crystal, space group, case, theory, result
Zn2SSe, P3m1, +0.75% uniaxial strain along [0001], AM05, computed smallest direct gap 1.607 eV
Zr2Pt2GeC, R3m, -, HLE17, hole conductivity effective mass (directional harmonic mean) 0.235 m_0
InPO4 (indium phosphate), C2221, -, GGA-PBEsol, polycrystalline longitudinal sound velocity 2.331 km/s; polycrystalline transverse sound velocity 1.559 km/s; Debye temperature (elastic) 203.3 K
Sr2ScLaIr, P4/mmm, -, GGA-PBEsol, ΔHf 0.12 eV/atom